We ran r2SCAN+rVV10 on K2PtTe2 [Immm] and found that its energy separation ΔE to the next valence band is 0.86 eV.

When Na₃In₃GeO₈ [#166] is calculated with r2SCAN, the energy separation ΔE to the next valence band is 0.01 eV.

We ran r2SCAN+rVV10 on C16H11F3N2O3 [P-1] and found that its energy separation ΔE to the next valence band is 0.01 eV.

We ran r2SCAN on RbBiGeO4 [P21/m] and found that its energy separation ΔE to the next valence band is 0.03 eV.

We ran r2SCAN on CsNaSeO₄ [#173] and found that its energy separation ΔE to the next valence band is 0.00 eV.

We ran r2SCAN on Cs2CO3 [P63/mmc] and found that its energy separation ΔE to the next valence band is 0.00 eV.

We ran r2SCAN+rVV10 on CsAuP [#64] and found that its energy separation ΔE to the next valence band is 0.00 eV.

We ran r2SCAN+rVV10 on Cs₂AgErCl₆ [#225] and found that its energy separation ΔE to the next valence band is 0.00 eV.

We ran r2SCAN on SrGe(BO₃)₂ [#148] and found that its energy separation ΔE to the next valence band is 0.07 eV.

When AcBeBrF₄ [#12] is calculated with r2SCAN, the energy separation ΔE to the next valence band is 0.70 eV.

We ran r2SCAN+rVV10 on C9H12N2O6 [P1] and found that its energy separation ΔE to the next valence band is 0.16 eV.

When α-BBO (BaB₂O₄) is calculated with r2SCAN, the energy separation ΔE to the next valence band is 0.00 eV.